DFT results

According to r2SCAN, CsAgF2 (R-3m) (on the lattice of RbAgF2) has a static permittivity of 3.8.

At the r2SCAN level, AuRh (P-6m2) (on the lattice of IrRh) (remark: doubtful) shows a mean Fermi velocity of 3.631 10⁵ m/s.